Simulation summary

Task: estimate the MACE-MPA-0 (machine-learned potential) result for Ta$_{10}$Ge$_3$Si$_3$ in Fmm2, no. 42 (uniaxially strained by +1.6% along [100]).
Answer: energy relative to the unstrained structure 3.940 meV per atom and σ$_{uniaxial}$ (tensile > 0) 4.829 GPa

Task: estimate the MACE-MPA-0 (machine-learned potential) result for TiGeSiO$_6$ in P2, no. 3 (uniaxially strained by -3.6% along [001], zero transverse strain).
Answer: energy relative to the unstrained structure 8.916 meV per atom and σ$_{uniaxial}$ (tensile > 0) -4.688 GPa